Calculated properties

- Be3CoCu2Fe (I4mm, tetragonal): r²SCAN shear modulus of elasticity 102 GPa, Young modulus 254 GPa
- Hf2FeC2 (I4/mmm): r²SCAN shear modulus of elasticity 122 GPa, Young modulus 304 GPa
- Cu2Y (Imma, orthorhombic): r²SCAN shear modulus of elasticity 18 GPa, Young modulus 52 GPa
- CaF6Zn2 (P-31m, trigonal): r²SCAN shear modulus of elasticity 32 GPa, Young modulus 84 GPa
- CGeMn2Ti (Cmcm, orthorhombic): r²SCAN shear modulus of elasticity 74 GPa, Young modulus 187 GPa
- CoFeGe2 (P-3m1, trigonal): r²SCAN shear modulus of elasticity 57 GPa, Young modulus 149 GPa
- Ni3O4 (Cmmm, orthorhombic): r²SCAN shear modulus of elasticity 86 GPa, Young modulus 220 GPa
- Fe9Si (I41/a, tetragonal): r²SCAN shear modulus of elasticity 84 GPa, Young modulus 218 GPa
- Fe3MnN4 (I-42m, tetragonal): r²SCAN shear modulus of elasticity 53 GPa, Young modulus 143 GPa
- CdGaSc2 (Fm-3m, cubic): r²SCAN shear modulus of elasticity 38.8 GPa, Young modulus 100 GPa
- LiB3O5 (P21): r²SCAN shear modulus of elasticity 136 GPa, Young modulus 321 GPa
- Cl14Mo3Ni2 (P1, triclinic): r2SCAN+U+rVV10 shear modulus of elasticity 12 GPa, Young modulus 31 GPa
- LiYTeS (R3m): r2SCAN+rVV10 shear modulus of elasticity 20 GPa, Young modulus 52 GPa
- Co13Pt3 (R3m, rhombohedral): r²SCAN shear modulus of elasticity 94 GPa, Young modulus 247 GPa
- bismuth vanadium tetraoxide (Ama2, orthorhombic): r²SCAN shear modulus of elasticity 44 GPa, Young modulus 103 GPa
- NiTe2V (Pmna, orthorhombic): r2SCAN+rVV10 shear modulus of elasticity 17 GPa, Young modulus 45 GPa
- In2LiO6Ru (R3, rhombohedral): r²SCAN shear modulus of elasticity 62 GPa, Young modulus 162 GPa
- CuGa2Ni3Ta2 (Pn-3m, cubic): r²SCAN shear modulus of elasticity 47 GPa, Young modulus 132 GPa
- BC2Ta3 (Pmmn, orthorhombic): r²SCAN shear modulus of elasticity 213.2 GPa, Young modulus 523 GPa
- Zr2P4O11F6 (C2/m): r2SCAN+rVV10 shear modulus of elasticity 21 GPa, Young modulus 50 GPa
- Bi3HfPbPt4Sc3 (P-43m, cubic): r²SCAN shear modulus of elasticity 50 GPa, Young modulus 131 GPa
- K2Fe2Cl7 (Imma): r2SCAN+U+rVV10 shear modulus of elasticity 16 GPa, Young modulus 42 GPa
- BaCsF22H6NSi2 (P1, triclinic): r²SCAN shear modulus of elasticity 5 GPa, Young modulus 13 GPa
- AsHfRh (Pnma, orthorhombic): r²SCAN shear modulus of elasticity 85 GPa, Young modulus 224 GPa
- Br5GdLuRuY2 (P1, triclinic): r2SCAN+U shear modulus of elasticity 15 GPa, Young modulus 36 GPa
- GaMn3 (Pm-3m, cubic): r²SCAN shear modulus of elasticity 50 GPa, Young modulus 121 GPa
- tetradymite (Bi2STe2): r2SCAN+D4 shear modulus of elasticity 17 GPa, Young modulus 42 GPa
- NiTeO3 (R-3): r2SCAN+rVV10 shear modulus of elasticity 28 GPa, Young modulus 69 GPa
- AlCu8Ti4Zn3 (Pm-3m, cubic): r²SCAN shear modulus of elasticity 62 GPa, Young modulus 164 GPa
- AlCo3NiSi3 (P1, triclinic): r²SCAN shear modulus of elasticity 123 GPa, Young modulus 311 GPa
- O4TiV2 (P-3m1, trigonal): r²SCAN shear modulus of elasticity 50 GPa, Young modulus 132 GPa
- Br2CdCl3 (P1, triclinic): r2SCAN+rVV10 shear modulus of elasticity 6 GPa, Young modulus 17 GPa